{"formula": "non-crystalline SiCN hydrogenated to 39 at.% H (cell formula Si36N22C28H54)", "case": "reaction Si-C + NH3 → Si-NH2 + H-C of one molecule with one Si-C bond, precursor complex at one representative site, r(Si–C) = 1.85 Å, first shell of attacked Si: 1 N + 3 C, of leaving C: 1 H + 3 Si, at 104°, 111° and 116° from the C–Si bond", "xc": "r2SCAN+rVV10", "remark": "the glass is a bond-switching model", "Bader charge of the attacked Si [e]": 2.87, "Bader charge of the leaving C [e]": -2.12, "Bader charge of the molecule's N [e]": -1.19, "Bader charge of the transferred H [e]": 0.40}
{"formula": "non-crystalline SiCN hydrogenated to 21 at.% H (cell formula Si46N32C26H28)", "case": "reaction Si-H + HF → Si-F + H2 of one molecule with one Si-H bond, at one 1.47 Å bond picked for a low transition state, with the attacked Si bonded to 1 H, 2 N and 1 C, and the leaving H to 1 Si, in the product", "xc": "r2SCAN+rVV10", "remark": "the glass is a bond-switching model", "Bader charge of the attacked Si [e]": 3.01, "Bader charge of the molecule's F [e]": -0.88}
{"formula": "Si4O5N2 in the amorphous state", "case": "reaction Si-N + H2O → Si-OH + H-N of one molecule with one Si-N bond, at one 1.73 Å bond picked as typical, with the attacked Si bonded to 2 O and 2 N, and the leaving N to 3 Si at angles of 107° and 129° to the bond, before the molecule comes", "xc": "r2SCAN+rVV10", "remark": "a learned potential made the glass", "Bader charge of the attacked Si [e]": 3.18, "Bader charge of the leaving N [e]": -2.31}
{"formula": "organosilica glass (SiCOH) with Si:CH3 = 3:1 (model composition Si30C10O55H30)", "case": "reaction Si-O + H2O → Si-OH + H-O of one molecule with one Si-O bond, at one typical 1.6 Å bond of the attacked SiO4 unit, leaving O shared by 2 Si with a bond angle of 164°, transition-state values", "xc": "r2SCAN+rVV10", "remark": "the glass is a bond-switching model; a higher saddle may lie on the way", "Bader charge of the attacked Si [e]": 3.27, "Bader charge of the leaving O [e]": -1.54, "Bader charge of the molecule's O [e]": -1.38, "Bader charge of the transferred H [e]": 0.66}
{"formula": "Al2SiO5 in the amorphous state", "case": "reaction Si-O + NH3 → Si-NH2 + H-O of one molecule with one Si-O bond, in the reaction product of one representative 1.61 Å bond between the attacked Si, bound to 4 O, and the leaving O, bridging 1 Si and 1 Al at 150°", "xc": "r2SCAN+rVV10", "remark": "a learned potential made the glass; other bonds change too; the attacked bond doesn't fully break", "Bader charge of the attacked Si [e]": 3.23, "Bader charge of the leaving O [e]": -1.54, "Bader charge of the molecule's N [e]": -1.62, "Bader charge of the transferred H [e]": 0.67}
{"formula": "organosilicate glass (SiCOH) with two methyl groups to three Si (modelled as Si27C18O45H54)", "case": "reaction Si-O + H2S → Si-SH + H-O of one molecule with one Si-O bond, at one 1.63 Å bond picked for a low transition state, with the attacked Si bonded to 3 O and 1 C, and the leaving O to 2 Si at an angle of 140° to the bond, with the molecule beside it, before it reacts", "xc": "r2SCAN+rVV10", "remark": "the glass is a bond-switching model", "Bader charge of the attacked Si [e]": 3.15, "Bader charge of the leaving O [e]": -1.65, "Bader charge of the molecule's S [e]": 0.02, "Bader charge of the transferred H [e]": 0.00}
{"formula": "organosilicate glass (SiCOH) with 25% of its bridges as Si-CH2-Si (Si32C16O48H32 model)", "case": "reaction Si-C + H2 → Si-H + H-C of one molecule with one Si-C bond, at one 1.88 Å bond picked for a low transition state, with the attacked Si bonded to 1 O and 3 C, and the leaving C to 2 H and 2 Si at angles of 107°, 108° and 117° to the bond, before the molecule comes", "xc": "r2SCAN+rVV10", "remark": "the glass is a bond-switching model", "Bader charge of the attacked Si [e]": 2.91, "Bader charge of the leaving C [e]": -1.46}
{"formula": "Si22C22O33H66 supercell representing low-k OSG (SiCOH) with one terminal methyl per Si", "case": "reaction Si-O + H2 → Si-H + H-O of one molecule with one Si-O bond, encounter complex before reaction at one bond chosen for a low-lying saddle point, originally 1.63 Å long, with target Si attached to 3 O and 1 C and departing O to 2 Si at 132° relative to the bond", "xc": "r2SCAN+rVV10", "remark": "the glass is a bond-switching model", "Bader charge of the attacked Si [e]": 3.16, "Bader charge of the leaving O [e]": -1.64, "Bader charge of the molecule's attacking H [e]": -0.02, "Bader charge of the transferred H [e]": 0.02}
{"formula": "SiO2 in the amorphous state", "case": "reaction Si-O + CH3OH → Si-OCH3 + H-O of one molecule with one Si-O bond, prior to exposure to the molecule, single site chosen for low TS energy: bond length 1.64 Å, attacked Si bound to 4 O, leaving O bound to 2 Si at 128° to the bond", "xc": "r2SCAN+rVV10", "remark": "a learned potential made the glass", "Bader charge of the attacked Si [e]": 3.25, "Bader charge of the leaving O [e]": -1.62}
{"formula": "SiCO glass without hydrogen (carbon content 9 at.%, represented by Si42C10O64)", "case": "reaction Si-O + H2O → Si-OH + H-O of one molecule with one Si-O bond, in the final state of the reaction at Si in 4-fold O coordination, cleaving a typical 1.61 Å bond to O that linked 2 Si at an angle of 129°", "xc": "r2SCAN+rVV10", "remark": "the glass is a bond-switching model; the attacked bond doesn't fully break", "Bader charge of the attacked Si [e]": 3.27, "Bader charge of the leaving O [e]": -1.53, "Bader charge of the molecule's O [e]": -1.45, "Bader charge of the transferred H [e]": 0.69}
{"formula": "amorphous SiC:H dielectric whose H atomic fraction is 42% (represented by Si40C44H60)", "case": "reaction Si-C + NH3 → Si-NH2 + H-C of one molecule with one Si-C bond, at one 1.91 Å bond picked for a low transition state and for a low product, with the attacked Si bonded to 1 H and 3 C, and the leaving C to 1 H and 3 Si at angles of 101°, 103° and 131° to the bond, with the molecule beside it, before it reacts", "xc": "r2SCAN+rVV10", "remark": "the glass is a bond-switching model", "Bader charge of the attacked Si [e]": 2.71, "Bader charge of the leaving C [e]": -2.04, "Bader charge of the molecule's N [e]": -1.20, "Bader charge of the transferred H [e]": 0.40}
{"formula": "fluorosilicate glass (SiOF) with 7% F (modelled as Si36F8O68)", "case": "reaction Si-F + HF → Si-F + HF of one molecule with one Si-F bond, at one 1.58 Å bond picked as typical, with the attacked Si bonded to F at 1.58, O at 1.60, O at 1.60 and O at 1.61 Å, and the leaving F to 1 Si, before the molecule comes", "xc": "r2SCAN+rVV10", "remark": "the glass is a bond-switching model", "Bader charge of the attacked Si [e]": 3.28, "Bader charge of the leaving F [e]": -0.85}
{"formula": "amorphous SiBCN network in which 8% of the atoms are hydrogen (simulation cell Si28B24N54C8H10)", "case": "reaction Si-C + H2O → Si-OH + H-C of one molecule with one Si-C bond, at one 2.01 Å bond picked as typical, with the attacked Si bonded to 2 N and 2 C, and the leaving C to 4 Si at angles of 91°, 115° and 117° to the bond, before the molecule comes", "xc": "r2SCAN+rVV10", "remark": "the glass is a bond-switching model", "Bader charge of the attacked Si [e]": 2.88, "Bader charge of the leaving C [e]": -2.67}
{"formula": "BSG (Si30B8O72, B:Si = 4:15)", "case": "reaction Si-O + H2O → Si-OH + H-O of one molecule with one Si-O bond, in the final state of the reaction at Si in 4-fold O coordination, cleaving a typical 1.63 Å bond to O that linked 2 Si at an angle of 124°", "xc": "r2SCAN+rVV10", "remark": "the glass is a bond-switching model", "Bader charge of the attacked Si [e]": 3.25, "Bader charge of the leaving O [e]": -1.46, "Bader charge of the molecule's O [e]": -1.51, "Bader charge of the transferred H [e]": 0.67}
{"formula": "amorphous SiOCN network in which 11% of the atoms are hydrogen (simulation cell Si40O40N18C10H14)", "case": "reaction Si-O + H2 → Si-H + H-O of one molecule with one Si-O bond, at one 1.66 Å bond picked for a low product, with the attacked Si bonded to 2 O, 1 N and 1 C, and the leaving O to 2 Si at an angle of 172° to the bond, with the molecule beside it, before it reacts", "xc": "r2SCAN+rVV10", "remark": "the glass is a bond-switching model", "Bader charge of the attacked Si [e]": 3.08, "Bader charge of the leaving O [e]": -1.64, "Bader charge of the molecule's attacking H [e]": 0.01, "Bader charge of the transferred H [e]": -0.01}
{"formula": "a-SiO2 with OH:Si = 1:6 (Si36O75H6 cell)", "case": "reaction Si-O + H2 → Si-H + H-O of one molecule with one Si-O bond, transition state for one 1.63 Å Si–O bond chosen for a low TS energy, attacked Si bonded to 4 O, leaving O bonded to 2 Si with a bond angle of 138°", "xc": "r2SCAN+rVV10", "remark": "the glass is a bond-switching model", "Bader charge of the attacked Si [e]": 3.22, "Bader charge of the leaving O [e]": -1.54, "Bader charge of the molecule's attacking H [e]": -0.48, "Bader charge of the transferred H [e]": 0.44}
{"formula": "amorphous Si:H at 10 at.% H concentration (cell composition H12Si108)", "case": "reaction Si-Si + H2O → Si-OH + H-Si of one molecule with one Si-Si bond, at one 2.43 Å bond picked for a low transition state and for a low product, with the attacked Si bonded to 4 Si, and the leaving Si to 4 Si at angles of 62°, 91° and 119° to the bond, before the molecule comes", "xc": "r2SCAN+rVV10", "remark": "a learned potential made the glass", "Bader charge of the attacked Si [e]": -0.12, "Bader charge of the leaving Si [e]": -0.11}
{"formula": "hydrogenated amorphous silicon nitride (a-SiN:H, 20 at.% H, Si44N62H26 supercell)", "case": "reaction Si-H + H2O → Si-OH + H2 of one molecule with one Si-H bond, at one 1.47 Å bond picked as typical, with the attacked Si bonded to 1 H and 3 N, and the leaving H to 1 Si, before the molecule comes", "xc": "r2SCAN+rVV10", "remark": "the glass is a bond-switching model", "Bader charge of the attacked Si [e]": 2.98, "Bader charge of the leaving H [e]": -0.66}
{"formula": "Si2N2O in the amorphous state", "case": "reaction Si-N + H2 → Si-H + H-N of one molecule with one Si-N bond, at one 1.75 Å bond picked as typical, with the attacked Si bonded to 1 O and 3 N, and the leaving N to 3 Si at angles of 119° and 132° to the bond, with the molecule beside it, before it reacts", "xc": "r2SCAN+rVV10", "remark": "a learned potential made the glass", "Bader charge of the attacked Si [e]": 3.13, "Bader charge of the leaving N [e]": -2.33, "Bader charge of the molecule's attacking H [e]": 0.01, "Bader charge of the transferred H [e]": -0.03}
{"formula": "borophosphosilicate glass with three B and two P to 14 Si (modelled as Si28B6P4O75)", "case": "reaction Si-O + H2 → Si-H + H-O of one molecule with one Si-O bond, at one 1.61 Å bond picked for a low transition state, with the attacked Si bonded to 4 O, and the leaving O to 2 Si at an angle of 149° to the bond, at the transition state", "xc": "r2SCAN+rVV10", "remark": "the glass is a bond-switching model; other bonds change too", "Bader charge of the attacked Si [e]": 3.20, "Bader charge of the leaving O [e]": -1.63, "Bader charge of the molecule's attacking H [e]": -0.68, "Bader charge of the transferred H [e]": 0.69}
{"formula": "CaMgSi2O6 in the amorphous state", "case": "reaction Si-O + H2O → Si-OH + H-O of one molecule with one Si-O bond, at one 1.62 Å bond picked as typical, with the attacked Si bonded to 4 O, and the leaving O to 1 Si and 2 Ca at angles of 94° and 108° to the bond, with the molecule beside it, before it reacts", "xc": "r2SCAN+rVV10", "remark": "a learned potential made the glass; other bonds change too", "Bader charge of the attacked Si [e]": 3.20, "Bader charge of the leaving O [e]": -1.55, "Bader charge of the molecule's O [e]": -1.30, "Bader charge of the transferred H [e]": 0.64}
{"formula": "Y2Si2O7 in the amorphous state", "case": "reaction Si-O + H2O → Si-OH + H-O of one molecule with one Si-O bond, at one 1.66 Å bond picked as typical, with the attacked Si bonded to 4 O, and the leaving O to 1 Si and 2 Y at angles of 99° and 126° to the bond, in the product", "xc": "r2SCAN+rVV10", "remark": "a learned potential made the glass; other bonds change too", "Bader charge of the attacked Si [e]": 3.21, "Bader charge of the leaving O [e]": -1.37, "Bader charge of the molecule's O [e]": -1.52, "Bader charge of the transferred H [e]": 0.62}